| Crystal | Space group | Case | Theory | Remark | Result |
|---|---|---|---|---|---|
| Cl/Cu(111) at a coverage of 13.7 atoms/nm² | - | recoil ejection of Cu from the surface, Cu atom 1.10 Å below the topmost atom, with 4 Cu-Cl bonds to the surface, recoil along the outward surface normal, 0.66 nm² cell, 0 K | PBEsol on r²SCAN geometries | the same calculation in r2SCAN missed its lab check on differences between elements' cohesive energies | neutral Cu removal energy at frozen geometry 5.26 eV |
| second transition state in the aqueous cleavage of the Sn-O bond of Sn(CH3)(OH)2-OSn(OH)2CH3 (a cluster model of a tin-oxo resist) by HF | - | 3 further explicit waters, etchant at 1 mol/L, a path on which the metal first binds the new group; at this point: Sn-O breaks | ωB97M-V/SMD//B3LYP-D4 | - | Sn(central)–O(leaving) Wiberg index 0.07; IAO charge on the central Sn atom 1.87 e; q$_{IAO}$(leaving O) -0.91 e |
| amorphous-phase CaMgSi$_2$O$_6$ | - | reaction Ca-O + HF → Ca-F + H-O of one molecule with one Ca-O bond, lowest of all such bonds tested | r²SCAN on r²SCAN+rVV10 geometries | the same calculation in r2SCAN+rVV10 missed its lab check on reaction energies; a learned potential made the glass; the search is unsure in glasses with a metal | E(product) − E(empty glass) − E(free molecule) -1.71 eV |
| ordered Hf$_{0.5}$Zr$_{0.5}$O$_2$ | #7 | magnesium substituting for hafnium complexed with an oxygen vacancy, O site, 2 Hf + 1 Zr neighbours at a mean 2.11 Å, net moment 0 μB at charge 0 and 1 μB at charge -1 | DFT-r2SCAN | such energies were too low in their lab check | Franck-Condon photoionization energy for electron release from charge -1 1.95 eV |